Computed values

monoclinic HfO2, B in an interstitial position, charge +1, atom: Hf with 7 O at 2.04 to 2.19 Å and 1 B at 2.57 Å, 2.6 Å from the defect / r2SCAN ΔSCF (remark: such values missed their lab check, which had only other elements; the frozen core may make Hf's shifts 10 to 20% too large) / Hf 4f binding energy shift with respect to the pristine bulk 0.39 eV / initial-state term of ΔE_B(Hf 4f) (defective minus perfect crystal) 0.46 eV / final-state term of the Hf 4f CLS (referenced to the defect-free bulk) -0.07 eV
monoclinic HfO2(001) film on an amorphous SiO2 substrate, Hf atom (bonded to 6 O at 1.88 to 2.73 Å; 2.6 Å from the defect's centre; 0.7 Å into the monoclinic HfO2 from the interface) at an O vacancy (charge +2; 2.6 Å into the monoclinic HfO2 from the interface) in a stack / r2SCAN ΔSCF on HSE06 geometries (remark: atoms' shifts narrowly missed their lab check; one small model of the interface; the frozen core made Hf's shifts 21% too large in test molecules) / Hf 4f CLS vs. the average BE in the defect-free m-HfO2 interior 0.48 eV
amorphous HfO2 between TiN(001) electrodes with 5.2 more O per nm², Hf atom (bonded to 7 O at 2.07 to 2.38 Å and 1 F at 2.61 Å; bonded to the added F; 3.4 Å into the amorphous HfO2 from the electrode's outer plane) at F on O's site (1.9 Å into the amorphous HfO2 from the electrode's outer plane) in a stack / PBEsol ΔSCF on r2SCAN geometries (remark: atoms' shifts narrowly missed their lab check; one small model of the interface; the stack has a lower, rebuilt form; the shift's zero is unsure by a few tenths of an eV; the frozen core made Hf's shifts 21% too large in test molecules) / Hf 4f core-level shift (CLS) referenced to the average binding energy 3 to 5.5 Å from the metal in amorphous HfO2 with the defect absent 0.66 eV / Hf 4f initial-state BE shift relative to the average for atoms between 3 and 5.5 Å from the metal in pristine amorphous HfO2 0.88 eV / screening part of the Hf 4f XPS chemical shift, measured from the mean line position 3–5.5 Å away from the metal in amorphous HfO2 with the defect absent -0.22 eV
monoclinic HfZrO4 [Pc, #7], missing Hf atom, polar orthorhombic phase, Hf and Zr in alternate (001) planes, charge -4, atom: Hf with 7 O at 2.05 to 2.23 Å, 3.5 Å from the defect / HSE06 ΔSCF on r2SCAN geometries (remark: such values missed their lab check, which had only other elements; the frozen core may make Hf's shifts 10 to 20% too large) / Hf 4f binding energy shift with respect to the pristine bulk -0.82 eV